amorphous InGaZnO4, O atom (bonded to 1 In, 1 Ga and 1 Zn; 3.12 Å from the defect) at an O vacancy (charge 0; the missing O was bonded to 1 In and 3 Zn; nearest metals In at 1.6 Å, Zn at 1.8 Å, Zn at 2.2 Å, Zn at 2.6 Å and In at 3.2 Å) | LAK on r2SCAN geometries (remark: such values missed their lab check; a learned potential made the glass) | electric quadrupole coupling constant C_Q of the O-17 nucleus: 4.35 MHz